DFT results

Formula  Symmetry  Case  Functional  Remark  VBM depth below vacuum [eV]  observed
calcium zirconium oxide CaZrO3  R3c  (11-20) face, 5.6 Å film  MS1  -  5.7  -
RaCoO6At  P312  (11-20) face, 5.2 Å film  GGA-PBEsol  -  5.3  -
Ag2TeI6  P-31m  two-dimensional crystal, 2 layers  HISS+SOC  -  6.6  -
Bi2Sb2Ga2Te9  C2/m  two-dimensional crystal, 1 layer  r2SCAN+SOC  -  5.0  -
orthorhombic V2O5  Pmmn  (100) face, 7.1 Å film  SG4  -  7.5  -
Ti2GeO6  C2/c  (110) face, 7.7 Å film  r²SCAN  -  8.4  -
rubidium sodium magnesium oxide RbNaMgO2  -  (001) thin film, about 9 Å thick (on the ordered crystal's own axes), with Cs for the outermost Rb  rVV10  -  3.3  -
Ca2GaGeAs  P21/m  (010) face, 8.3 Å film  r2SCAN+D3(BJ)  -  3.8  -
magnesium mercury zinc telluride Mg2HgZn2Te5  Imm2  (100) face, 8.9 Å film  r²SCAN  -  5.6  -
Cd3Hg2Te5  Imm2  (100) surface, 6.9 Å film  r2SCAN+D3(BJ)  -  5.3  -
strontium lanthanum oxide Sr2La2O5  Cmce  (001) face, 10.2 Å film  GGA-PBEsol  -  3.9  -
BiSb3Te6  Pm  two-dimensional crystal, 1 layer  rev-vdW-DF2  -  5.3  -
CaPbO3  Pnma  (001) surface, 11.3 Å film  PBEsol+D3(BJ)  -  6.1  -
Ba3ZnN2O  P4/mmm  (110) face, 11.5 Å film  HSE  -  2.7  -
1T-SnS2  -  two-dimensional crystal, 5 layers  PBEsol+D3(BJ)  -  6.7  SnS2 (P-3m1): ionisation energy 6.54 eV
Au2ZnAt4  I-42m  (101) face, 17.1 Å film  HSE  -  5.6  -
scandium vanadium oxide Sc2V3O8  C2/m  (100) face, 9.9 Å film  HSE  -  2.5  -
InSb3S6  P21/m  two-dimensional crystal, 1 layer  rVV10  -  5.7  -
strontium lanthanum gallium oxide SrLaGaO4  I4mm  (100) face, 7.7 Å film  r2SCAN+D3(BJ)-ATM  -  4.9  -
AgAt  F-43m  (110) face, 7.0 Å film  HSE  -  5.9  -
Sb2SeTe2  P-1  sheet, 1 layer  PBEsol+D3(BJ)  -  5.1  -
SnZnSSe  -  bromine-for-selenium substitution in a sheet, 25% Br  HISS  doubtful  5.5  -
intermetallic LiScPdSn  F-43m  (110) face, 4.6 Å film  MGGAC  -  3.0  -
PtSSe  Cm  two-dimensional crystal, 1 layer  r2SCAN+D3(BJ)  doubtful  6.6  -
beryllium cadmium selenide BeCdSe2  Pmn21  (100) face, 9.7 Å film  mTASK  -  6.1  -
CaYAuSn  F-43m  (110) surface, 5.2 Å film  r²SCAN  -  3.5  -
ordered K0.4Li0.6Br  C2/m  (010) face, 6.3 Å film  r²SCAN  -  6.1  -
rubidium cadmium oxide Rb2CdO2  Pbcn  (010) face, 9.5 Å film  TASK  -  2.5  -
AlOCl  Pca21  two-dimensional crystal, 1 layer  rVV10  -  8.2  -
InAlBP3  Imm2  (010) face, 3.7 Å film  r²SCAN  -  5.0  -
rhodium gallium selenide RhGaSe3  P21/m  two-dimensional crystal, 1 layer  TASK  -  5.7  -
CsGeTaS5  P-1  (010) face, 13.2 Å film  GGA-PBEsol  -  5.1  -